{"compound": "amorphous SiO2 with 4.1 OH per nm²", "system": "reaction Mo(CO)6 → Mo(CO)5* + CO at a full inhibitor layer of butylphosphonic acid (bound by BuPO3H2 + OH* → PC4H10O3* + H2O; 3.4 per nm²), less one molecule per cell,, 1.45 nm² cell, gas at 10 Pa", "method": "transition-state theory on ωB97M-V//r2SCAN+rVV10", "remark": "not checked against measurements; from a constrained structure, not a true saddle; one patch of a glass that a learned potential made; the slab has a lower form; with estimated vibrations", "common logarithm of the forward reaction rate coefficient (per second, from the adsorbed state) at 250 °C": -8.0}